At the r²SCAN+rVV10 level, the removal of one surface atom as RuF3(g) on F/Ru(10$\bar{1}$0) with 17.4 F atoms nm⁻² adsorbed on the originally clean surface (in-plane supercell area: 0.92 nm2) (remark: not checked against measurements; a rebuilt layer, which a real surface needn't reach; an upper bound; its electronic state is in doubt; r2SCAN+rVV10's magnetism here may be an artefact) shows a removal energy at the easiest site found, with any ligands taken from the surface of 2.49 eV.
According to HSE06 on r²SCAN geometries, an O atom (bonded to 2 Ga and 1 Zn; 3.24 Å from the defect) at interstitial H (charge -1; as a hydroxyl; nearest metals Ga at 2.4 Å, Zn at 2.5 Å, Zn at 2.5 Å, Ga at 2.6 Å and Ga at 2.7 Å) in amorphous oxide of Ga and Zn in the atomic ratio 5:1 (remark: such values missed their lab check; a learned potential made the glass; metals trap two of the electrons; includes a lasting rearrangement of the glass) has an electric quadrupole coupling constant C_Q of the O-17 nucleus of 3.88 MHz.
At the G0W0@ωB97X-D3(BJ)//ωB97X-D3(BJ) level, gaseous Zr(GeH3)(NMe2)3 (name: tris(dimethylamido)(germyl)zirconium) (remark: not checked against measurements) shows an ionization energy of occupied level 13, counted from the highest, degenerate levels grouped of 23.0 eV, an ionization energy of occupied level 14, counted from the highest, degenerate levels grouped of 27.1 eV and an ionization energy of occupied level 15, counted from the highest, degenerate levels grouped of 35.9 eV.
According to DFT-r2SCAN, a tin-for-phosphorus substitution in GaP (spin state with total moment 1 μB for defect charge 0 and 0 μB for defect charge -1) (remark: such energies were too low in their lab check) has a vertical photoluminescence energy for electron capture at charge 0 of 1.28 eV, a vertical photoionisation energy for electron release from charge state -1 of 1.61 eV, a classical (Franck-Condon) emission energy for radiative hole capture at charge -1 of 0.23 eV and a vertical absorption energy for exciting a valence band electron to the defect at charge 0 of 0.57 eV.
At the r²SCAN+rVV10 on rev-vdW-DF2 geometries level, an ordered monolayer of the carboxylic acid C13H23F3O2 (R-COOH → RCOO* + H*, R = 12,12,12-trifluorododecyl, H* on a surface anion) on bare ZnO(10$\bar{1}$0) in the wurtzite structure (remark: not checked against measurements; a small difference, which magnifies errors) shows a reaction energy per additional molecule as coverage goes from 2.39 to 2.98 nm⁻² (negative if favourable) of -3.7 eV and a reaction energy per additional molecule as coverage goes from 2.98 to 3.98 nm⁻² (negative if favourable) of -2.6 eV.
According to harmonic transition-state theory on r²SCAN+rVV10//rev-vdW-DF2, SiH$_3$Cl(ads) → SiH$_2$Cl(ads) + H(ads) on CoSi$_2$(111) (Si termination, Cl precoverage 9.9 nm⁻²) (periodic surface cell of 1.12 square nanometres) (remark: the same calculation in rev-vdW-DF2 missed its lab check on clean surfaces' barriers; the layer has a lower arrangement that the search missed; the surface itself rearranges; the layer rearranges into a higher form than its reference, and a lower one may exist; may include a further rebuilding of the surface; DFT didn't follow the whole path) has a log10(reaction probability per collision from the gas) at 300 °C, site blocking by the layer ignored of -19.2.
At the DFT-r2SCAN level, polar Pca2₁ Hf$_{0.5}$Zr$_{0.5}$O$_2$ containing Er on 6.25% of cation sites together with compensating O-site vacancies on 1.56% of O sites (0% biaxially strained (111) film, disorder represented by a single Hf$_{15}$Zr$_{15}$Er$_2$O$_{63}$ SQS, concerted polarization flip, polar and spacer layers exchanging roles) (remark: the same calculation in r2SCAN+rVV10 missed its lab check; real films switch at far lower fields) shows an intrinsic coercive field from max. dE/dP along the path, forward switching of 10.6 MV/cm and an ideal coercive field from the steepest point of the switching energy profile, backward of 8.7 MV/cm.
According to r²SCAN with semicore states, an O atom (bonded to 1 In and 3 Zn at 1.96 to 2.11 Å) in amorphous oxide of In and Zn in the atomic ratio 1:5 (non-defective cell, melt-quench realization 3) (remark: such values missed their lab check; a learned potential made the glass) has an electric quadrupole coupling constant C_Q of the O-17 nucleus of -2.66 MHz.
According to r²SCAN+rVV10, the reaction Zr-O + HBr → Zr-Br + H-O of one molecule with one Zr-O bond in Zr$_2$Al$_2$O$_7$ (amorphous) (attack at the Zr of one ZrO7 unit, on a typical 2.11 Å bond whose leaving O is linked to 1 Al and 2 Zr at 107° and 115° to it) (remark: this method missed its lab check on reaction energies; a learned potential made the glass; other bonds change too; the search is unsure in glasses with a metal; the molecule falls apart with no barrier; the attacked bond doesn't fully break) has a net reaction energy E$_{rxn}$ (reference: molecule in vacuum and empty glass matrix, negative values favorable) of 2.88 eV.
According to RPBE-D3//r²SCAN+rVV10, N$_2$H$_4$ on fluorinated β-phase Ga$_2$O$_3$(010) with terminal and bridging F densities of 2.9 and 8.7 nm⁻² (molecular adsorbate, areal density 0.73 nm⁻²) (remark: not checked against measurements; the surface is metastable, as it has a lower form; a bond of the surface opens) has an electronic adsorption energy ΔE$_{ads}$, exothermic negative of -1.93 eV.
At the HSE06 (partly with r²SCAN force constants) + T-matrix and Boltzmann transport level, B on Hf's site in monoclinic HfO2 [P21/c] (charge +3, B relaxed off the site, like an interstitial beside a vacancy, no free-carrier scattering, 1e20 defects/cm³, averaged over directions) (remark: the same calculation in r2SCAN missed its lab check on dopants that give free carriers; the host's anharmonic force constants fit less well than usual) shows a κ$_L$ (300 K, defect mass perturbation only) of 12.2 W/m·K.
At the RPBE on r²SCAN+rVV10 geometries level, an MFM capacitor at V = 0 (film: Pca21 Hf$_{0.5}$Zr$_{0.5}$O$_2$ (001), both electrodes: TiN (111) with Ti termination) (8 cation planes thick, ordered alloy, rock-salt TiN strained to fit the film, abrupt single-domain model, polarization counted from cubic fluorite, with Mo in place of the metal of the electrode's first plane at its top interface) (remark: not checked against measurements) shows a shift in the average of the top and bottom electron barriers on switching the polarization from down to up of 0.54 eV and an energy of the up-polarized state relative to the down-polarized state of -1.23 J/m².
According to one-shot HSE06 on r²SCAN+rVV10 orbitals and geometries, a freestanding ZrO$_2$ membrane with ($\bar{1}$11) faces and 6 cation layers, derived from the monoclinic P21/c polymorph (unpassivated slab, 2×1 in-plane supercell, 2 La in place of Zr and 1 missing O per 89 Å², dopants in the second cation plane) (remark: the same calculation in r2SCAN+rVV10 missed its lab check) has a seg. energy w.r.t. mid-film (negative means favorable) of -0.215 eV per La.
At the r²SCAN+rVV10 level, β-Si$_3$N$_4$(10$\bar{1}$0) carrying NH$_2$ at 4.5 per nm² and NH at 4.5 per nm², with 1.5 NH$_2$ per nm² converted to Cl (in-plane supercell area: 1.32 nm2) shows an average Bader charge on added Cl atoms coordinated to 1 Si of -0.81 e and an average Cl-Si distance for added Cl with 1 bonded Si neighbors of 2.084 Å.
At the PBEsol ΔSCF on r²SCAN+rVV10 geometries level, an F atom (bonded to Ta; F-Ta 1.85 Å) of intact adsorbed TaF5 on OH/H-terminated Si(100)-(2×1) (one of each per dimer, all OH on the same side of the dimer row) (adsorbed at an areal density of 0.85/nm²) (remark: not checked against measurements; the surface is metastable, as it has a lower form; less sure, as electrons probably drifted into a level that the hole pulls down) shows a F 1s binding energy shift with respect to the mean F bonded to Ta in the free TaF$_5$ molecule (5 atoms) of -2.33 eV.
According to DFT-r2SCAN, a complex of an yttrium-for-zirconium substitution and a silicon-for-zirconium substitution in baddeleyite (ZrO$_2$) (charge -1, C1 symmetry, local vibrational mode: the 3rd highest of 3, mainly a stretch of O-Si) (remark: its lab check passed, but had no case like this; may lie within the host's longitudinal optical band) has a harmonic wavenumber ν̃ of 853 cm⁻¹, an ω$_{harm}$ (defect ²⁸Si → ³⁰Si) of 847 cm⁻¹ and a harmonic vibrational frequency with ¹⁸O substituted for ¹⁶O at an O site 1.66 Å from the defect Si atom of 824 cm⁻¹.